Simulation summary

BaAl4(100) surface in I4/mmm, tetragonal (9.2 Å thick) was studied in PBE, where its average nearest-neighbour interatomic distance equals 2.864 Å, its separation of the film's two opposite outermost atomic planes equals 7.134 Å and its shortest interatomic distance equals 2.676 Å.
Hf3Zr2C5 in R-3m was studied in vdW-DF-cx (remark: doubtful: it includes the strain energy of another functional's geometry), where its formation energy from the elements equals -1.07 eV per atom.
SnSi3 in Pmma, orthorhombic was studied in revPBE, where its V/N equals 24.2 Å³ per atom.
Within rev-vdW-DF2, HfSnSe2Te2 in Pm, monoclinic is found to have a formation energy from the elements of -0.61 eV per atom.
CsCl-type AlNi(110) surface (22.5 Å thick) was studied in LDA, where its density of electronic states g(E) within roughly 0.2 eV on either side of the Fermi level equals 0.450 states/eV per atom.
Within PBEsol, SiGe2N4 in P1, triclinic (remark: doubtful) is found to have a formation energy from the elements of -0.48 eV per atom.
MgBeO2(11-20) surface in P3m1, trigonal (13.5 Å thick) was studied in LDA, where its calculated band gap equals 3.45 eV.
HfPtSi2(010) surface in Pmn2_1, orthorhombic (22.8 Å thick) was studied in PBEsol, where its E_surf equals 2.03 J/m^2.